Compound & Case & Theory & Remark & Bader charge of the reacting Pt atom at the transition state [e] & Bader charge of the reacting Ti atom at the transition state [e] & Bader charge of the reacting N atom at the transition state [e] \\
\hline
Pt(111) clean surface & reaction Ti(NMe2)4 → Ti(NMe2)3* + NMe2* (dissociative adsorption), surface cell area 1.07 nm² & r2SCAN+rVV10 & its electronic state is in doubt; other bonds change too; the saddle covers only a later part of the step & 0.18 & 1.94 & -0.98 \\